SiAsTe3 (space group No. 148), self-trapped hole by r2SCAN+rVV10 (remark: no self-trapped carrier was found) → trapping energy 0.00 eV
Y2MnSe4 (space group No. 227), (111)-oriented surface, half a plane of Y termination above Mn, from the bulk band edges by r2SCAN+rVV10 → ionization potential 5.02 eV
Pr3RuI3 (space group P21/m), (10-1) surface, ending in 2 I over 2 Pr by r2SCAN+rVV10 → surface energy 0.33 J/m2
YCuS2 (space group No. 62), (100)-oriented surface, S termination above Y, from the bulk band edges by HSE06 → ionization potential 6.22 eV
argutite (germania), (V_{Ge} + Sb_{Ge}) complex by r2SCAN (remark: the host may rearrange around Sb_Ge–v_Ge(0)) → metastable transition level above valence band (0/-1) 0.29 eV
Cu2ZnSiTeS3 (space group No. 8), Al_{Zn}, in the growth limit that most favours this defect by r2SCAN with HSE06 band edges (remark: further charges may be stable) → formation energy with Fermi level in mid gap 1.06 eV
diamond cubic Si (space group Fd-3m), Ag on Si's site by r2SCAN (remark: at or just beyond a band edge in HSE06) → transition level above valence band (+2/+1) -0.15 eV
CuMnTeO6 (space group No. 102), (100)-oriented surface, 3 O termination above CuMnTe by r2SCAN → work function 7.11 eV
ordered ferroelectric HZO, migration of the silver interstitial, charge state +2, unpaired electrons: 1 by HSE06 (remark: r2SCAN's value in the smaller cell, where this and the later corrections are taken, differs from the larger cell's by 0.26 eV; this method missed its lab check) → migration barrier (along [1 0 0]) 1.47 eV
C10H14N8O4S2 (space group No. 14), V_{N}, site multiplicity 4, Wyckoff letter e, coordinates 0.04 0.16 0.6 by r2SCAN+rVV10 with HSE06 band edges (remark: further charges may be stable) → unpaired electrons (charge +1) 0.00, unpaired electrons (charge 0) 1, unpaired electrons (charge -1) 0.00
sapphire (aluminum oxide), (N_{O} + Hf_{Al}) complex by HSE06 (remark: some electrons of Hf_Al(-2) may be the host's own) → binding energy (positive if they attract) (Fermi level at the conduction band's bottom) -0.26 eV
KNaS (space group No. 62), Cl_{S} by HSE06 (remark: further charges may be stable) → transition level above valence band (+1/0) 3.54 eV, transition level below conduction band (+1/0) 0.07 eV
SrPd2P4 (space group Fddd), neutral P vacancy, P-rich by r2SCAN → formation energy 1.62 eV
BaSi(PO4)2 (space group No. 12), V_{Ba}, in the growth limit that most favours this defect by r2SCAN with HSE06 band edges → formation energy with Fermi level at valence band top (charge -1) 4.83 eV, formation energy with Fermi level at valence band top (charge -2) 6.71 eV
AuCu3-type MgPd3, (110)-oriented surface, MgPd termination above 2 Pd and, on the other side, 2 Pd termination above MgPd by r2SCAN → mean surface energy 1.60 J/m², mean tensile surface stress averaged over directions 1.3 N/m
Cu9O2(PO4)4(OH)2 (space group No. 2), (01-1)-oriented surface, O termination above Cu, from the bulk band edges by HSE06 → electron affinity 3.88 eV